Computed values

[r²SCAN] Sr2VNbO6 (No. 12), ISPIN = 1 (remark: doubtful: it includes the strain energy of another functional's geometry): energy relative to the ferromagnetic start = 327.6 meV per V atom
[r²SCAN+D3(BJ)] V2Pt2Se5Te3 (No. 156), ISPIN = 1 (remark: doubtful: it includes the strain energy of another functional's geometry): energy relative to the ferromagnetic start = 414.3 meV per V atom
[HSE06+D3(BJ)] HgVS2 (Pmc21), spins alternating (100) planes (remark: doubtful: it includes the strain energy of another functional's geometry): energy relative to the ferromagnetic start = -5.27 meV per V atom
[HSE06+D3(BJ)] VPt3Se4Te4 (No. 156), ISPIN = 1 (remark: doubtful: it includes the strain energy of another functional's geometry): energy relative to the ferromagnetic start = 998.4 meV per V atom
[r²SCAN] CdVF6 (No. 225), collinear AFM, moments changing sign from one (001) plane to the next (remark: doubtful: it includes the strain energy of another functional's geometry): energy relative to the ferromagnetic start = -251.5 meV per V atom
[LDA] HfVSe3Te (No. 6), collinear AFM, moments changing sign from one (001) plane to the next (remark: doubtful: it includes the strain energy of another functional's geometry): energy relative to the ferromagnetic start = 5.85 meV per V atom
[BEEF-vdW] TaWV2S8 (No. 25), collinear AFM, moments changing sign from one (010) plane to the next (remark: doubtful: it includes the strain energy of another functional's geometry): energy relative to the ferromagnetic start = -0.81 meV per V atom
[r²SCAN] Nb2VPt (P42/mmc), spins alternating (110) planes (remark: doubtful: it includes the strain energy of another functional's geometry): energy relative to the ferromagnetic start = 27.07 meV per V atom
[optB88-vdW] V4Se7S (No. 156), ISPIN = 1 (remark: doubtful: it includes the strain energy of another functional's geometry): energy relative to the ferromagnetic start = 19.46 meV per V atom